| compound | symmetry | case | method | remark | result |
|---|---|---|---|---|---|
| In6Se3S5 | R3m | P substituting for S (site 1 of 3), 1 in 10 | r2SCAN+D4+SOC | doubtful: it includes the strain energy of another functional's geometry | substitution energy E_sub 0.2 eV |
| orthorhombic Ru5VTa2(100) | Pbam | slab thickness = 10.7 Å | DFT-r2SCAN | - | vacuum work function 4.1 eV |
| SnSe | - | Sn-site Ga (Ga_{Sn}) in a sheet, 1 in every 18 substituted | DFT-PBEsol | doubtful | total magnetization of the cell 0.500 Bohr magnetons; highest spin magnetic moment among all atomic sites 0.086 Bohr magnetons |
| tetragonal Al3B2As5 | I-4m2 | B-site Ge (Ge_{B}), 1 in every 10 substituted | r2SCAN+SOC | doubtful: it includes the strain energy of another functional's geometry | substitution energy E_sub 0.1 eV |